Task: estimate the PET-OMAD-S (machine-learned potential) result for Na3LuO3 [Pm-3m].
Answer: volume 14 Å^3/atom

Task: estimate the PET-OMAD-S (machine-learned potential) result for ordered PbS0.5Se0.5 [C2/m] (-3% biaxial strain in the (001) plane).
Answer: volume 26 Å^3/atom

Q: What does r²SCAN give for ZrPtPdAu [Pmmm]?
A: The E_form is -0.7 eV per atom.

Q: What does vdW-DF3-opt1 give for RhPtAs [F-43m]?
A: The volume is 16 Å^3/atom.

Q: What does HSE give for Ge3C [P-3m1]?
A: The computed bandgap energy is 0.0 eV.

Q: What does HISS+SOC give for LaZn5P [P4/mmm] (on the lattice of LaPd5P)?
A: The DOS within ~0.2 eV of E_F is 0.366 states/eV per atom.

Q: What does HSE give for MgAl2ZrO6 [P-3m1]?
A: The computed minimum direct energy gap is 3.224 eV.

Task: estimate the TASK result for BaSrMnTeO6 [F-43m] (remark: not the ground state).
Answer: net spin moment 0.5 μB per atom

Task: estimate the SOGGA result for ordered AlP0.4As0.6 [C2].
Answer: E_form -0.4 eV per atom

Task: estimate the MACE-MPA-0 (machine-learned potential) result for scheelite LuNbO4 [I41/a].
Answer: volume 12 Å^3/atom

Q: What does r²SCAN give for Ba2GeO4 [Ama2] (on the lattice of Sr2GeO4) (remark: without LO-TO splitting)?
A: The highest-frequency Γ mode without LO–TO splitting is 799 cm^-1.

Task: estimate the r²SCAN result for Ga2ZnSnN4 [Pm].
Answer: directional harmonic mean hole mass ⟨1/m_h*⟩⁻¹ 0.339 m0

Q: What does r²SCAN+SOC give for BeMgZn2Te4 [P-42m]?
A: The E_form is -0.6 eV per atom.

Task: estimate the HSE result for SrLaAgSeTe2 [Cmcm].
Answer: min. optical phonon freq. at Γ (imag. as negative) 41.38 cm^-1

Task: estimate the PBEsol+D3(BJ) result for KAgZnSeS [P-1].
Answer: volume 23 Å^3/atom

Q: What does r²SCAN give for AlIn6GaN8 [P3m1]?
A: The mass density is 6.468 g/cm³, the mean NN distance is 2.063 Å, the a-axis lattice constant is 3.442 Å, the c is 22.46 Å and the Al-site bond length averaged over the 4 nearest neighbours is 2.005 Å.